Calculated properties

With r2SCAN, we obtain for BiSbGa2O6 in Cm (remark: doubtful: the cell and its end members may not have kept one structure) a mixing enthalpy with respect to Cm BiGaO3 and Cm SbGaO3 of 7.143 meV per atom.